Simulation summary

When the reaction Si-O + H2 → Si-H + H-O of one molecule with one Si-O bond in non-crystalline Si4O5N2 (at one 1.62 Å bond picked as typical, with the attacked Si bonded to 3 O and 1 N, and the leaving O to 2 Si at an angle of 124° to the bond, in the product) is calculated with r²SCAN+rVV10 (remark: a learned potential made the glass; the attacked bond doesn't fully break), the distance from the attacked Si to the leaving O is 2.02 Å, the distance from the attacked Si to the molecule's attacking H is 1.47 Å, the distance from the molecule's attacking H to the transferred H is 3.06 Å and the distance from the leaving O to the transferred H is 0.98 Å.
When the reaction SiH2I2* → SiH2I* + I* on Si-terminated MnP-type RhSi(011) (axes b < a < c) precovered with 4.4 PF3 per nm² (1.58 nm² cell) is calculated with harmonic transition-state theory on optB88-vdW//rev-vdW-DF2 (remark: the same calculation in rev-vdW-DF2 missed its lab check on clean surfaces' barriers), the log10 of the forward rate constant in s⁻¹ (200 °C) is -1.4, the log10 of the forward rate constant in s⁻¹ (300 °C) is 0.9, the log10 of the forward rate constant in s⁻¹ (400 °C) is 2.6, the log10 of the backward rate constant in s⁻¹ (300 °C, per site at unit coverages) is -0.2 and the log10 of the reaction probability per collision from the gas (300 °C, if the layer doesn't block it) is -11.7.
We ran LAK on r²SCAN geometries on an In atom (bonded to 6 O; 3.43 Å from the defect) at interstitial H (charge -1; as H on metal; nearest metals Zn at 1.7 Å, Zn at 1.7 Å, Zn at 2.1 Å, In at 3.4 Å and Zn at 3.5 Å) in a-In-Zn-O (cation ratio In:Zn = 1:1) (remark: such values missed their lab check, which had only other elements; a learned potential made the glass; usually not the lowest form at this charge; includes a lasting rearrangement of the glass) and found that its quadrupole coupling C_Q of ¹¹⁵In is 230 MHz.
We ran rev-vdW-DF2//r²SCAN+rVV10 on a rearranged form of amorphous Si3N4 with F and NH, after replacing 1.7 N per nm² by 3 F each (1.16 nm² cell) (remark: a rebuilt layer, which a real surface needn't reach; one patch of a glass that a learned potential made) and found that its shift of the vacuum level from the unmodified surface (against the potential deep in the slab) is 0.55 eV.
We ran rev-vdW-DF2 on the elementary step Hf(NH)F2* + H* → Hf(NH)F* + HF* on Hf/N-terminated HfN(100) (remark: freeing the products takes more than this barrier; a reactant or product has no intact minimum) and found that its Hf-F distance in the transition state (breaking bond) is 3.37 Å, its F-H distance in the transition state (forming bond) is 1.00 Å, its magnitude of the transition state's imaginary frequency (rigid slab) is 71 cm-1, its net Bader charge on the adsorbate in the transition state is -0.66 e and its zero-point correction to the forward barrier is 0.05 eV.
We ran PBEsol on an isolated Sb atom adsorbed at the B-type ledge of Hf(0001) (triangular microfacet geometry) (remark: the same calculation in r2SCAN+rVV10 missed its lab check on barriers) and found that its hopping barrier on the upper terrace is 0.097 eV, its hopping barrier along the step's foot is 0.401 eV, its barrier for descending the step by a hop, from its upper edge is 0.698 eV, its Ehrlich-Schwoebel barrier by a hop (descent saddle less terrace saddle) is 0.679 eV, its barrier for descending the step by exchange, from its upper edge is 0.089 eV and its Ehrlich-Schwoebel barrier by exchange (descent saddle less terrace saddle) is 0.070 eV.
We ran HSE06 on r²SCAN geometries on an O atom (bonded to 4 In; 2.73 Å from the defect) at an O vacancy holding one H (charge -1; as H on metal; the missing O was bonded to 2 In and 2 Zn; nearest metals Zn at 1.9 Å, In at 2.1 Å, Zn at 2.4 Å, In at 2.5 Å and Zn at 2.9 Å) in a-In-Zn-O (cation ratio In:Zn = 1:2) (remark: such values missed their lab check; a learned potential made the glass; it may ionize in a larger cell; metals trap two of the electrons, and in HSE06 such forms are almost never as stable as charge +1; includes a lasting rearrangement of the glass) and found that its quadrupole coupling C_Q of ¹⁷O is 1.11 MHz.
We ran HISS on the V_P-H complex near the interface of coherently strained In0.5Ga0.5As on InP(001) (2.3 Å into the InP from interface 1) (remark: one site in one model; shallow levels aren't counted) and found that its stable charge with the Fermi level at the VBM of In0.5Ga0.5As is 2 e and its stable charge with the Fermi level at the CBM of In0.5Ga0.5As is 0.00 e.
When the band of the in-plane vibration of H bonded to three Mo (the 2nd highest in wavenumber of 3 such; 3 modes per cell) at the reacting site after the step SiH2* → SiH* + H* (earlier: SiH4 dissociates at its bond to H, then the fragment gives H to the face) on pristine Mo(110) (1.1 nm² cell) is calculated with r²SCAN+rVV10 (remark: not checked against measurements; the product may have lower forms), the infrared intensity (per cell, field normal to the surface) is 0.1 km/mol.
We ran PBEsol ΔSCF on r²SCAN geometries on an N atom (bonded to 5 Ti at 2.04 to 2.11 Å; 2.2 Å from the defect's centre; 4.2 Å into the electrode from the electrode's other outer plane) at a Ti vacancy (4.2 Å into the electrode from the electrode's outer plane) in a stack of monoclinic HfO2(010) sandwiched between TiN(001) electrodes with an excess of 3.7 O atoms/nm² (remark: atoms' shifts narrowly missed their lab check; one small model of the interface) and found that its core-level N 1s binding-energy shift (relative to the same atom without the defect) is -0.57 eV, its initial-state part of the N 1s shift (relative to the same atom without the defect) is -0.52 eV and its final-state (screening) part of the N 1s shift (relative to the same atom without the defect) is -0.05 eV.
When a single Al adatom at an Mg-substituted A-type step of Al(111), with every second edge atom replaced by Mg is calculated with transition-state theory on r²SCAN+rVV10 (remark: this method missed its lab check on barriers; the adatom is metastable, as it's lower once it enters or rearranges the surface; the added element's arrangement is assumed; only a scale, as the barrier is under 3 kT), the rate per path of hopping on the terrace (100 °C) is 2.2e+11 s⁻¹, the rate per path of hopping on the terrace (250 °C) is 5e+11 s⁻¹ and the rate per path of hopping on the terrace (400 °C) is 7.9e+11 s⁻¹.
When the aqueous equilibrium [Cd(H2O)7]²⁺ + Br⁻ ⇌ [CdBr(H2O)5]⁺ + 2 H2O is calculated with r²SCAN-D4/SMD//B3LYP-D4 with 12 explicit outer waters (remark: the same calculation in ωB97M-V/SMD missed its lab check; the method's mean absolute error on like measurements is 2.9 log units), the log10 of the binding constant at 25 °C is 3.3.
We ran PBEsol ΔSCF on r²SCAN+rVV10 geometries on a surface Zn atom (bonded to 3 O, and to C and Zn of the adsorbate; 1.2 Å below the adsorbate-free surface's top heavy atom) beside intact adsorbed ZnEt2 on hydroxylated wz-ZnO(0001) (5.6 μ-OH nm⁻²) (coverage 0.92 per nm²) (remark: its lab check passed, but had no case like this; the slab has an unscreened polarization field; the slab's own field lowers the top's lines by roughly 0.2 eV against the substrate's; its calibration, in a metal, may not carry over; at best metastable, as a reacted form is lower; a bond of the surface opens) and found that its core-level Zn 2p3/2 binding energy (from the vacuum level of the adsorbate-free surface, calibrated to one measured line) is 1024.69 eV.
When iron on the gallium site with added hydrogen near the interface of a-HfO2 on a-InGaZnO4 (2.9 Å into the amorphous InGaZnO4 from interface 1) is calculated with HISS (remark: one site in one model; not checked against measurements), the binding energy (positive if bound) relative to a free H atom (charge +1 before and after) is 4.94 eV, the binding energy (positive if bound) relative to a free H atom (charge 0 before and after) is 3.20 eV, the binding energy (positive if bound) relative to a free H atom (Fermi level at the VBM of amorphous InGaZnO4) is 5.78 eV, the binding energy (positive if bound) relative to a free H atom (Fermi level at mid-gap of amorphous InGaZnO4) is 4.61 eV and the binding energy (positive if bound) relative to a free H atom (Fermi level at the CBM of amorphous InGaZnO4) is 3.20 eV.
When the homogeneous gas-phase protolytic reaction between Al(CH3)I2 and HI producing AlI3 and CH4 is calculated with ωB97X-D3(BJ), the Al-I distance (new bond in the first product) is 2.43 Å, the Al-I Mayer bond order (new bond in the first product) is 1.29, the Hirshfeld charge on the Al in the first product is 0.35 e, the H-C distance (new bond in the second product) is 1.10 Å and the H-C Mayer bond order (new bond in the second product) is 1.00.
When SiH3Cl* → SiH2Cl* + H* on Co/Si-terminated CoSi(100) with 0.6 iPr-dad per nm² (1.56 nm² cell, iPr-dad: 1,4-diisopropyl-1,4-diazabutadiene) is calculated with optB88-vdW//rev-vdW-DF2 (remark: the same calculation in rev-vdW-DF2 missed its lab check on clean surfaces' barriers), the reverse activation barrier from the separately adsorbed products is 0.52 eV and the energy of the transition state relative to the gas-phase reactant is -1.32 eV.
We ran r²SCAN molecular dynamics on the Si recoil in O2Si (α-quartz structure, bonded to 4 O, 180-atom cell at 0 K, kicked about 3° off [10-10], 50° from pointing at a bonded neighbour, on a line that passes 1.0 Å from the O atom 4.0 Å ahead, one trajectory after a recoil of 35.7 eV) and found that its distance of the struck atom from its site (at 37.56 fs) is 3.35 Å, its distance of the struck atom from its site (at 56.36 fs) is 2.81 Å, its distance of the struck atom from its site (at 82.23 fs) is 2.08 Å, its distance of the struck atom from its site (at 124.34 fs) is 1.72 Å, its distance of the struck atom from its site (at 185.31 fs) is 1.64 Å and its distance of the struck atom from its site (at 276.85 fs) is 1.56 Å.
We ran HSE06 on an Al vacancy near the heterointerface of Al0.25Ga0.75N grown pseudomorphically on GaN(0001) (1.6 Å into the Al0.25Ga0.75N from interface 1, the Ga face, (0001), of GaN against Al0.25Ga0.75N, at a site bonded to 4 N) (remark: one site in one model; a metastable level; the defect moves or rebonds away from this site; this method missed its lab check; includes rebonding) and found that its vertical level above valence band of GaN (charge +3 to +2) is 2.10 eV, its relaxation energy after the vertical transition (charge +3 to +2) is 1.14 eV, its vertical level above valence band of GaN (charge +2 to +3) is -0.24 eV, its relaxation energy after the vertical transition (charge +2 to +3) is 1.20 eV and its mass-weighted displacement ΔQ between the charge states (+3/+2) is 10.2 amu^½ Å.
When perovskite SrZrO3 with 1 C for Zr in 8 formula units (stress-free, space group P1, pseudocubic axes a ≤ b ≤ c) is calculated with r²SCAN+rVV10 (remark: this method missed its lab check), the soft-mode frequency along a is 237 cm-1, the soft-mode frequency along b is 213 cm-1, the soft-mode frequency along c is 210 cm-1, the soft-mode share of the ionic permittivity along a is 0.09, the soft-mode share of the ionic permittivity along b is 0.11 and the soft-mode share of the ionic permittivity along c is 0.10.
We ran HSE06 on r²SCAN geometries on a Zn atom (neighbours O at 1.86, 2.02, 2.16 and 2.18 Å; nearest metal Zn at 2.87 Å; 2.42 Å from the defect) at an O vacancy (charge +2; the missing O was bonded to 1 Ga and 2 Zn; nearest metals Zn at 1.9 Å, Ga at 2.4 Å, Zn at 2.4 Å, Ga at 2.7 Å and Zn at 2.8 Å) in a-Ga-Zn-O (cation ratio Ga:Zn = 1:1) (remark: such values missed their lab check; a learned potential made the glass; the sign means little, as η is near 1) and found that its quadrupole coupling C_Q of ⁶⁷Zn is 39.1 MHz and its field-gradient asymmetry η is 0.96.
We ran PBEsol with a finer k-mesh on r²SCAN+rVV10 geometries on a ferroelectric o-phase (Pca21) Hf0.5Zr0.5O2 (111) layer between two grounded Ru (0001) contacts (6 cation planes thick, ordered alloy, hcp Ru strained to fit the film, abrupt single-domain model, polarization counted from cubic fluorite, with Mg in place of all the outermost cations and 1 O removed for each outermost cation at its top interface, at the bottom electrode) (remark: the same calculation in r2SCAN+rVV10 missed its lab check; includes any change in the interface's bonding) and found that its change in the electron barrier on polarization switching (pointing away from the electrode minus toward it) is -0.22 eV.
We ran HSE06 ΔSCF on r²SCAN geometries on B on Mg's site next to F on O's site in MgO in Fm-3m (charge 0, atom: O with 1 B at 1.46 Å and 5 Mg at 2.06 to 2.33 Å, 1.5 Å from the defect) (remark: such values missed their lab check) and found that its core-level O 1s binding-energy shift (relative to the perfect crystal) is 1.23 eV.
When the reaction Ir(hfac)(CO)2* → Ir(hfac)(CO)* + CO* on Ir(100) (hfac: hexafluoroacetylacetonate) is calculated with harmonic transition-state theory on RPBE//rev-vdW-DF2 (remark: the barrier may be too low, as DFT didn't follow the whole path; it probably has a faster way to split), the log10 of the forward rate constant in s⁻¹ (200 °C) is 11.5, the log10 of the forward rate constant in s⁻¹ (300 °C) is 11.7, the log10 of the forward rate constant in s⁻¹ (400 °C) is 11.9 and the log10 of the reaction probability per collision from the gas (300 °C) is 0.0.
We ran LC-ωPBE-D3(BJ)/SMD//B3LYP-D4 on Ge-H scission by H2O (aq., Ge(GeH3)(SiH3)2-H cluster for SiGe) (3 further explicit waters, in pure water, direct path with no adduct) (remark: this method missed its lab check; ωB97M-V's barriers for Ge and SiGe are far above those from measured etch rates) and found that its Gibbs energy barrier at 25 °C (largest rise from the reactants or any minimum reached first) is 197.0 kJ/mol and its log10 of the Eyring rate per bond in s⁻¹ (25 °C, in pure water) is -21.7.